Simulation summary

We ran rVV10 on a sheet of rhombohedral GeBi2Te4 [R-3m] (2 layers thick) and found that its ionization potential is 5.1 eV.
We ran r2SCAN+D3(BJ) on a sheet of monoclinic Hf2SnS6 [C2/m] (2 layers thick) and found that its ionization potential is 6.9 eV.
We ran PBEsol on the (010) face of monoclinic GaAlSe3 [Cm] (5.7 Å thick film) and found that its ionization potential is 5.4 eV.
We ran PBE+D3(BJ) on a sheet of monoclinic HfZrS2Se2 [P2/m] (thickness 1 layer) and found that its ionization potential is 5.8 eV.